First-principles data

- triclinic CaGe2O5, calcium interstitial, in the growth that favours it most: r2SCAN with HSE06 band edges ΔEf(q = +2) with the Fermi energy at the VBM -1.33 eV
- Tl2HgSn3Cl8 (R3m): r2SCAN+rVV10 Vzz(Hg) -5.46 ×10²¹ V/m², EFG asymmetry (Hg) 0.00, modulus of the mercury nuclear quadrupole coupling e²Qq/h 51.1 MHz, maximum mercury nuclear quadrupole resonance (NQR) frequency 25.5 MHz
- RbFeOsO6 (P312): r2SCAN + spin-orbit coupling Fe orbital magnetic moment (spin quantization axis along [1 0 0.24]) 0.009 Bohr magnetons, Os orbital magnetic moment (spin quantization axis along [1 0 0.24]) -0.003 Bohr magnetons, m_orb(Fe) for M ∥ [1 0 −3] 0.008 Bohr magnetons, m_orb(Os) for M ∥ [1 0 −3] 0.000 Bohr magnetons
- NaCl2F8 (C2/c): r2SCAN hull distance 71 meV/atom, cohesive energy Ec 2.01 eV per atom, ρ 2.41 g/cm3
- Fd-3m Ti2C(110) on Fm-3m RbI(110): r2SCAN+rVV10 potential step due to the interface dipole 1.65 eV
- FeVSe3 (P2_1): r2SCAN+rVV10 shifted to the HSE06 gap long-wavelength limit of the optical refractive index n∞ 3.53, electronic dielectric constant 12.6, real part of the complex refractive index at 589 nm 3.99, birefringence in the long-wavelength limit 0.815, birefringence Δn at 589 nm 0.789, direct-transition absorption onset at α = 1 × 10⁴ cm⁻¹ 1.54 eV
- Zr3Ir2Sn3 (P-62m): r2SCAN Vzz(Ir) 16.8 ×10²¹ V/m², EFG asymmetry (Ir) 0.00
- 3C-SiC (F-43m), interstitial B, in the growth that favours it most: r2SCAN with HSE06 band edges (remark: further charges may be stable) ΔEf(q = +3) with the Fermi energy at the VBM 1.16 eV, ΔEf(q = +2) with the Fermi energy at the VBM 2.55 eV, ΔEf(q = +1) with the Fermi energy at the VBM 4.25 eV, ΔEf(q = 0) with the Fermi energy at the VBM 6.44 eV